Computed values

* bare, unpassivated amorphous Al2O3, surface O atom (bonded to 2 Al; 2.8 Å below the adsorbate-free surface's top heavy atom) beside intact adsorbed RuCp2, at a coverage of 0.90/nm²: r2SCAN on r2SCAN+rVV10 geometries (remark: one small patch, and a learned potential made the glass; a bond of the surface opens) Bader charge of O (ground state) -1.64 e, Bader charge of O (with the core hole, counting its charge) -0.92 e
* Si(100)-(2×1), with one Cl on each dimer atom, O atom (in CH2O; bonded to C, and to Si of the surface) of reacted HCHO (inserted into a surface Si-Si bond), coverage 0.85 per nm²: r2SCAN on r2SCAN+rVV10 geometries (remark: other products may be lower) Bader charge of O (ground state) -1.38 e, Bader charge of O (with the core hole, counting its charge) -0.82 e, adsorbate's gain of Bader electrons with the core hole (which overstates the charge transfer) 0.35
* low-cristobalite SiO2 (101) facet terminated by single silanols at 4.9/nm², O atom (in C2H6O3P; bonded to P; accepting 2 H bonds from O) of the adsorbed product of the step O-H* + PO(OMe)3 → O-PO(OMe)2* + MeOH, at a coverage of 0.61/nm²: r2SCAN on r2SCAN+rVV10 geometries (remark: the product may have lower forms) Bader charge of O (ground state) -1.50 e, Bader charge of O (with the core hole, counting its charge) -0.83 e, adsorbate's gain of Bader electrons with the core hole (which overstates the charge transfer) 0.17
* β-Ga2O3 (C2/m), Sn_Ga-Li_Ga complex, defect charge -1, Ga site with CN = 6, host d(Ga–O) = 1.94–2.07 Å: DFT (r2SCAN) Bader charge of O (one atom 1.3 Å from the defect's centre) -1.29 e, Bader charge of O (one atom 1.6 Å from the defect's centre) -1.30 e, Bader charge of O (one atom 2.4 Å from the defect's centre) -1.29 e, Bader charge of O (mean over 2 atoms 2.6 Å from the defect's centre) -1.31 e, Bader charge of O (one atom 2.7 Å from the defect's centre) -1.32 e, Bader charge of Ga (one atom 2.8 Å from the defect's centre) 2.00 e
* hexagonal La2O3, H_i-Zr_La complex, defect charge +2, O site with CN = 4, host d(O–La) = 2.37–2.45 Å: DFT (r2SCAN) Bader charge of O (one atom 0.5 Å from the defect's centre) -1.37 e, Bader charge of O (one atom 2.4 Å from the defect's centre) -1.43 e, Bader charge of O (one atom 2.7 Å from the defect's centre) -1.36 e, Bader charge of O (one atom 2.8 Å from the defect's centre) -1.35 e, Bader charge of La (one atom 2.8 Å from the defect's centre) 2.09 e, Bader charge of O (one atom 3.1 Å from the defect's centre) -1.41 e
* bixbyite In2O3 (Ia-3), C on O's site next to Mo on In's site, charge +3, on the In site with 6 O at 2.18 Å, atom: O with 1 C at 1.34 Å and 2 In at 2.19 to 2.45 Å, 1.3 Å from the defect: DFT (r2SCAN) Bader charge of O (ground state) -1.26 e, change in the Bader charge of O (from the perfect crystal) 0.03 e
* amorphous InGaZnO4 with 6.9 OH per nm², O atom (in C4H11O3Si; bonded to H and Si; accepting an H bond from O, donating an H bond to O) of the adsorbed product of the step O-Si(OEt)3* + H2O → O-Si(OH)(OEt)2* + EtOH (earlier: Si(OEt)4 binds at O-H and loses OEt as EtOH), coverage 0.86 per nm²: r2SCAN on r2SCAN+rVV10 geometries (remark: one small patch, and a learned potential made the glass; the surface is metastable, as it has a lower form; the product may have lower forms) Bader charge of O (ground state) -1.51 e, Bader charge of O (with the core hole, counting its charge) -1.08 e, adsorbate's gain of Bader electrons with the core hole (which overstates the charge transfer) 0.18
* baddeleyite-type HfO2, Cu_i-Mg_Hf complex, charge -1, atom: O with 2 Hf at 2.02 to 2.11 Å, 1 Mg at 2.10 Å and 1 Cu at 2.16 Å, 2.1 Å from the defect: DFT (r2SCAN) Bader charge of O (ground state) -1.33 e, change in the Bader charge of O (from the perfect crystal) -0.03 e
* hydroxylated wurtzite ZnO(0001) (5.6 bridging OH/nm²), surface O atom (bonded to 2 H and Zn; donating an H bond to O; 0.6 Å above the adsorbate-free surface's top heavy atom) beside intact adsorbed CO, at a coverage of 0.92/nm²: r2SCAN on r2SCAN+rVV10 geometries (remark: the slab has an unscreened polarization field; a bond of the surface opens) Bader charge of O (ground state) -1.31 e, Bader charge of O (with the core hole, counting its charge) -0.82 e
* (100)-oriented Si0.5Ge0.5 with a bare surface (tilted dimers, p(2×2) superstructure), O atom (bonded to C, and to Si of the surface) of intact adsorbed HCOOH, at a coverage of 0.82/nm²: r2SCAN on r2SCAN+rVV10 geometries (remark: one random arrangement of the alloy; less sure, as electrons probably drifted into a level that the hole pulls down) Bader charge of O (with the core hole, counting its charge) -0.81 e, adsorbate's gain of Bader electrons with the core hole (which overstates the charge transfer) 0.44
* HfZrO4 (Pc), Y_Zr-Mg_Hf complex, defect with net charge -1 in the polar orthorhombic polymorph, (001) planes occupied alternately by hafnium and zirconium: DFT (r2SCAN) Bader charge of O (one atom 1.2 Å from the defect's centre) -0.79 e, Bader charge of O (one atom 2.0 Å from the defect's centre) -0.76 e, Bader charge of O (one atom 2.1 Å from the defect's centre) -1.36 e, Bader charge of O (one atom 2.2 Å from the defect's centre) -1.31 e, Bader charge of O (one atom 2.7 Å from the defect's centre) -1.36 e, Bader charge of O (one atom 2.8 Å from the defect's centre) -1.35 e
* bare W(110), O atom (bonded to 2 H, and to W of the surface) of intact adsorbed H2O, coverage 0.88 per nm²: r2SCAN on r2SCAN+rVV10 geometries Bader charge of O (ground state) -1.32 e, Bader charge of O (with the core hole, counting its charge) -1.06 e, adsorbate's gain of Bader electrons with the core hole (which overstates the charge transfer) 0.56
* TiO2 (I41/amd), anatase structure: DFT (r2SCAN) Bader charge of O (on the site beside 3 Ti) -1.18 e, Bader charge of Ti (on the site beside 6 O) 2.36 e
* bare Ta(110) surface, O atom (bonded to H and C, and to 2 Ta of the surface) of intact adsorbed HCOOH, at a coverage of 0.81/nm²: r2SCAN on r2SCAN+rVV10 geometries Bader charge of O (ground state) -1.31 e, Bader charge of O (with the core hole, counting its charge) -0.92 e, adsorbate's gain of Bader electrons with the core hole (which overstates the charge transfer) 0.63
* hydroxylated monoclinic ZrO2(-111), with 4.5 bridging OH per nm², O atom (bonded to 2 H, and to Zr of the surface; donating an H bond to O) of intact adsorbed H2O, coverage 0.75 per nm²: r2SCAN on r2SCAN+rVV10 geometries (remark: a bond of the surface opens) Bader charge of O (ground state) -1.32 e, Bader charge of O (with the core hole, counting its charge) -0.98 e, adsorbate's gain of Bader electrons with the core hole (which overstates the charge transfer) 0.24
* β-Si3N4(0001) (6.0 NH2/nm², 6.0 NH/nm²), O atom (bonded to C and Ti; accepting an H bond from N; one of 4 alike) of intact adsorbed Ti(OMe)4, at a coverage of 0.67/nm²: r2SCAN on r2SCAN+rVV10 geometries Bader charge of O (ground state) -1.18 e, Bader charge of O (with the core hole, counting its charge) -0.71 e, adsorbate's gain of Bader electrons with the core hole (which overstates the charge transfer) 0.10, range of the initial-state O 1s shifts over the like atoms (highest less lowest) 0.09 eV
* bare Ir(111) surface, O atom (in CO; bonded to C) of the adsorbed product of the step CCTBA → CO* + C11H10Co2O5* (CCTBA dissociates at its Co-C bond), at a coverage of 0.98/nm²: r2SCAN on r2SCAN+rVV10 geometries (remark: the product may have lower forms) Bader charge of O (ground state) -1.10 e, Bader charge of O (with the core hole, counting its charge) -0.74 e, adsorbate's gain of Bader electrons with the core hole (which overstates the charge transfer) 0.93
* bare Mo(110), O atom (in C11H10Co2O5; bonded to C, and to 3 Mo of the surface) of the adsorbed product of the step CCTBA → CO* + C11H10Co2O5* (CCTBA dissociates at its Co-C bond), coverage 0.89 per nm²: r2SCAN on r2SCAN+rVV10 geometries (remark: the product may have lower forms) Bader charge of O (ground state) -1.17 e, Bader charge of O (with the core hole, counting its charge) -0.78 e, adsorbate's gain of Bader electrons with the core hole (which overstates the charge transfer) 0.83
* zincblende GaP (F-43m), Vac_Ga-O_P complex, charge -2, atom: O with 3 Ga at 1.99 Å, part of the defect: DFT (r2SCAN) Bader charge of O (ground state) -1.16 e
* TiSi2(001) (Strukturbericht C54, clean surface), O atom (bonded to C, and to Ti of the surface; one of 4 alike) of intact adsorbed dicobalt hexacarbonyl tert-butylacetylene, at a coverage of 0.64/nm²: r2SCAN on r2SCAN+rVV10 geometries (remark: the thin slab distorts; the surface is metastable, as it has a lower form; partly dissociated, with a bond stretched by over 18%) Bader charge of O (ground state) -1.13 e, Bader charge of O (with the core hole, counting its charge) -0.74 e, adsorbate's gain of Bader electrons with the core hole (which overstates the charge transfer) 0.87, range of the initial-state O 1s shifts over the like atoms (highest less lowest) 0.22 eV
* cubic Y2O3 (Ia-3), Ge on Y's site next to Ge on Y's site, charge +2, on the Y site with 6 O at 2.25 to 2.33 Å, atom: O with 1 Ge at 1.79 Å and 2 Y at 2.40 to 2.42 Å, 1.8 Å from the defect: DFT (r2SCAN) Bader charge of O (ground state) -1.36 e, change in the Bader charge of O (from the perfect crystal) 0.11 e
* Ge(100)-(2×1), with one OH and one H on each dimer, and every OH on the same side of the row, surface O atom (bonded to Ge, and to W of the adsorbate; level with the adsorbate-free surface's top heavy atom) beside the adsorbed product of the step O-H* + WF6 → O-WF5* + HF, coverage 0.78 per nm²: r2SCAN on r2SCAN+rVV10 geometries (remark: the product may have lower forms) Bader charge of O (ground state) -1.06 e
* bare GaN(10-10), O atom (bonded to C and Al, and to Ga of the surface) of intact adsorbed AlMe2(OiPr), coverage 1.01 per nm²: r2SCAN on r2SCAN+rVV10 geometries (remark: at best metastable, as a reacted form is lower) Bader charge of O (ground state) -1.33 e, Bader charge of O (with the core hole, counting its charge) -0.79 e, adsorbate's gain of Bader electrons with the core hole (which overstates the charge transfer) 0.20
* bare Pt(111) surface, O atom (bonded to 3 Pt of the surface) of reacted N2O (split into N2 (on Pt) and O (on Pt)), at a coverage of 0.94/nm²: r2SCAN on r2SCAN+rVV10 geometries (remark: other products may be lower) Bader charge of O (ground state) -0.70 e, Bader charge of O (with the core hole, counting its charge) -0.61 e, adsorbate's gain of Bader electrons with the core hole (which overstates the charge transfer) 0.92